Simulation summary

InGaZnO$_4$ (space group P2/m, No. 10), vanadium substituting for gallium, with its cations ordered, net spin 1 μB at charge +1 and 2 μB at charge 0 / DD-r2SCAN (remark: such values missed their lab check) / Franck–Condon energy E$_{FC}$ in final charge state +1, from the ground-state geometry of initial charge state 0 1.31 eV / Huang-Rhys parameter for charge state +1, from the relaxed geometry of charge state 0 34 / energy of the effective phonon mode at charge +1, 1D configuration coordinate for the +1/0 transition 34 meV / Franck–Condon energy E$_{FC}$ in final charge state 0, from the ground-state geometry of initial charge state +1 1.36 eV / Huang-Rhys parameter for charge state 0, from the relaxed geometry of charge state +1 38 / energy of the effective phonon mode at charge 0, 1D configuration coordinate for the +1/0 transition 32 meV
Mo(N(CH3)2)2 adsorbed on Si-terminated tetragonal MoSi2(112) precovered with 14.5 Si per nm², 1.65 nm² cell / rev-vdW-DF2 (remark: this method missed its lab check on clean surfaces; the surface itself rearranges; the search may have missed a lower arrangement of the layer; the clean surface's cell may differ in width) / change in adsorption energy relative to the clean surface (positive = weaker binding) 1.45 eV
gas-phase reaction W(CO)5(OH2) → W(CO)4(OH2) + CO / a collision-limit estimate on ωB97M-V//PBE0-D3(BJ) (remark: not checked against measurements) / log10 k$_∞$ (s⁻¹), upper bound, 200 °C 0.9 / log10 k$_∞$ (s⁻¹), upper bound, 300 °C 3.8 / log10 k$_∞$ (s⁻¹), upper bound, 400 °C 5.9
EtCp-covered Rh(111), 1.57 nm² cell / optB88-vdW//rev-vdW-DF2 (remark: not checked against measurements) / average formation energy per adsorbed species at 0.6 per square nanometre, relative to CH$_4$ and H$_2$ in the gas phase 4.58 eV / average formation energy per adsorbed species at 1.3 per square nanometre, relative to CH$_4$ and H$_2$ in the gas phase 4.64 eV / average formation energy per adsorbed species at 1.9 per square nanometre, relative to CH$_4$ and H$_2$ in the gas phase 4.68 eV / average formation energy per adsorbed species at 2.5 per square nanometre, relative to CH$_4$ and H$_2$ in the gas phase 4.75 eV / average formation energy per adsorbed species at 3.2 per square nanometre, relative to CH$_4$ and H$_2$ in the gas phase 5.36 eV
non-crystalline SiO$_2$ with 4.1 surface OH groups per square nanometer, bis(cyclopentadienyl)ruthenium adsorbed on a full inhibitor layer of butylphosphonic acid (bound by BuPO3H2 + OH* → PC4H10O3* + H2O; 3.4 per nm²), less one molecule per cell,, 1.45 nm² cell / r2SCAN+rVV10 (remark: one patch of a glass that a learned potential made; the slab has a lower form) / minimum interatomic distance between H of the adsorbed molecule and O of the inhibitor layer 2.22 Å / precursor Ru height relative to the top of the undisturbed layer (highest heavy atom) -2.0 Å / net QTAIM (Bader) charge of the adsorbed species 0.02 e
SiF2I adsorbed on Ni-terminated δ-Ni2Si(100) (axes b < a < c) / RPBE//rev-vdW-DF2 (remark: the same calculation in rev-vdW-DF2 missed its lab check; a bond is so stretched that an adsorbate may be little more than its pieces) / energy of formation from HF(g), SiH$_4$(g), HI(g) and H$_2$(g) -4.00 eV
reaction Ir(acac)* → Ir(CH3C(O)CC(CH3)O)* + H* on Ir(211), acac: acetylacetonate / harmonic transition-state theory on r2SCAN+rVV10//rev-vdW-DF2 (remark: the same calculation in rev-vdW-DF2 missed its lab check on barriers) / log10 of the rate constant of the forward reaction in s⁻¹ at 200 °C 5.9 / log10 of the rate constant of the forward reaction in s⁻¹ at 300 °C 7.3 / log10 of the rate constant of the forward reaction in s⁻¹ at 400 °C 8.2 / base-10 logarithm of the per-site reverse rate constant in s⁻¹ at 300 °C and unit coverages 2.4
a-Si$_3$N$_4$ with 4.3 NH$_2$/nm² and 4.3 NH/nm², surface N atom (bonded to 2 H and Si, and to Hf of the adsorbate; donating 2 H bonds to N; 0.8 Å below the adsorbate-free surface's top heavy atom) beside intact adsorbed Hf(NMe2)4, coverage 0.86 per nm² / PBEsol ΔSCF on r2SCAN+rVV10 geometries (remark: its lab check passed, but had no case like this; one small patch, and a learned potential made the glass; the surface is metastable, as it has a lower form; a bond of the surface opens) / nitrogen 1s ionisation energy referred to the adsorbate-free surface's vacuum level after calibration against a single measured line 402.56 eV / binding energy offset of the nitrogen 1s photoemission peak from the substrate's own peak 1.39 eV